DFT results

Ca4Cu3Au intermetallic [Pmm2] by DFT (r2SCAN) => heat of formation -0.30 eV per atom
Cu8ZnAl4 intermetallic [Pmm2] by DFT (r2SCAN) => g(EF) 0.23 per eV per atom
MgNbRuAl intermetallic [F-43m] by DFT (r2SCAN) => rigidity modulus 74.7 GPa, modulus of elasticity 195 GPa, Poisson's ratio (μ) 0.30, theoretical density 6.58 g/cm^3, bulk modulus under hydrostatic loading 164 GPa, universal anisotropy index A^U 1.1
calcium tin selenide Ca2SnSe4 [Pbam] by r2SCAN+rVV10 => CBM effective mass 0.29 m_0
Ta2NbCo9 intermetallic [R-3m] by DFT (r2SCAN) => on-site magnetic moment m_Ta -0.27 μ_B, on-site magnetic moment m_Nb -0.35 μ_B
C13H16I2N4O [P-1] by r2SCAN+rVV10 => average volume of carbon atoms by Bader partitioning 9.6 Å^3, average volume of hydrogen atoms by Bader partitioning 5.8 Å^3, average volume of oxygen atoms by Bader partitioning 19.2 Å^3, average volume of nitrogen atoms by Bader partitioning 12.5 Å^3, average volume of iodine atoms by Bader partitioning 53.4 Å^3
palladium copper phosphide Pd5CuP [P4/mmm] by DFT (r2SCAN) => R at λ = 450 nm 53 %, R at λ = 550 nm 53 %, R at λ = 633 nm 56 %, R at λ = 650 nm 58 %
C30H28Cu2N6O12 [P-1] by r2SCAN+rVV10 shifted to the HSE06 gap => long-wavelength refractive index 1.77, electronic contribution to the dielectric constant 3.12, optical constant n at 589 nm 1.81, birefringence in the long-wavelength limit 0.192, double refraction for 589 nm light 0.212, Vd 25